Simulation summary

KCa₂Cu₂ [#187] by DFT-PBEsol -> resistivity of a square wire of width 8 nm at room temperature 21.4 micro-ohm cm
LaAlGeH [#129] by DFT-PBEsol -> resistivity of a square wire of width 8 nm at room temperature 43.0 micro-ohm cm
PbNbSe₂ [#187] by DFT-PBEsol -> resistivity of a square wire of width 8 nm at room temperature 37.7 micro-ohm cm
Hf₂InB₂ [#194] by DFT-PBEsol -> resistivity of a square wire of width 8 nm at room temperature 23.5 micro-ohm cm
Sc4CS3 [R-3m] by DFT-PBEsol -> resistivity of a square wire of width 8 nm at room temperature 47.3 micro-ohm cm
Pd₅AlP [#123] by DFT-PBEsol -> resistivity of a square wire of width 8 nm at room temperature 41.4 micro-ohm cm
C15 TaV2 [Fd-3m] by DFT-PBEsol -> resistivity of a square wire of width 8 nm at room temperature 93.7 micro-ohm cm
NbAu2 [P6/mmm] by DFT-PBEsol -> resistivity of a square wire of width 8 nm at room temperature 12.0 micro-ohm cm
TaH (tantalum monohydride) [#129] by DFT-PBEsol -> resistivity of a square wire of width 8 nm at room temperature 26.9 micro-ohm cm
KIr₂As₂ [#139] by DFT-PBEsol -> resistivity of a square wire of width 8 nm at room temperature 47.5 micro-ohm cm
delta-Pd₂Al₃ by DFT-PBEsol -> resistivity of a square wire of width 8 nm at room temperature 20.2 micro-ohm cm
Ti₃Mo₂Zn [#164] by DFT-PBEsol -> resistivity of a square wire of width 8 nm at room temperature 58.0 micro-ohm cm
C15 CaAl2 [Fd-3m] by DFT-PBEsol -> resistivity of a square wire of width 8 nm at room temperature 26.7 micro-ohm cm
Pd₃CdPbS₂ [#166] by DFT-PBEsol -> resistivity of a square wire of width 8 nm at room temperature 75.1 micro-ohm cm
Y₃PbN [#221] by DFT-PBEsol -> resistivity of a square wire of width 8 nm at room temperature 54.6 micro-ohm cm
Zr₃Re₂In [#123] by DFT-PBEsol -> resistivity of a square wire of width 8 nm at room temperature 37.5 micro-ohm cm
LaRuBH [P4/nmm] by DFT-PBEsol -> resistivity of a square wire of width 8 nm at room temperature 120.0 micro-ohm cm
Sr₂Zn₂I [#194] by DFT-PBEsol -> resistivity of a square wire of width 8 nm at room temperature 34.1 micro-ohm cm
ScCuSiH [#187] by DFT-PBEsol -> resistivity of a square wire of width 8 nm at room temperature 18.0 micro-ohm cm
La₂ON [#166] by DFT-PBEsol -> resistivity of a square wire of width 8 nm at room temperature 34.0 micro-ohm cm
MgPdAg [P4mm] by DFT-PBEsol -> resistivity of a square wire of width 8 nm at room temperature 15.9 micro-ohm cm
BaNi2Si [P63/mmc] by DFT-PBEsol -> resistivity of a square wire of width 8 nm at room temperature 21.5 micro-ohm cm
LaRhGa₃ [#63] by DFT-PBEsol -> resistivity of a square wire of width 8 nm at room temperature 50.9 micro-ohm cm
LaCo₂B₂ [#139] by DFT-PBEsol -> resistivity of a square wire of width 8 nm at room temperature 25.6 micro-ohm cm